Calculated properties

| Crystal | Case | Functional | Remark | W 4f7/2 chemical shift referenced to the tungsten atom bonded to 6 F in the free WF₆ molecule [eV] |
|---|---|---|---|---|
| bare MgO(100) | W atom (in F5W; bonded to 5 F, and to 2 O of the surface) of the adsorbed product of the step WF6 → WF5* + F*, coverage 0.71 per nm² | PBEsol ΔSCF on r²SCAN+rVV10 geometries | not checked against measurements; the product may have lower forms; less sure, as electrons probably drifted into a level that the hole pulls down; less sure for a transition metal in a compound | -4.72 |
| fluorinated wurtzite ZnO(10-10), with 11.9 F per nm² | W atom (in F6W; bonded to 6 F, and to O of the surface) of reacted WF6 (split into F5W (on O and Zn) and F (on Zn)), coverage 0.75 per nm² | PBEsol ΔSCF on r²SCAN+rVV10 geometries | not checked against measurements; the surface is metastable, as it has a lower form; other products may be lower; less sure, as electrons probably drifted into a level that the hole pulls down; less sure for a transition metal in a compound | -2.02 |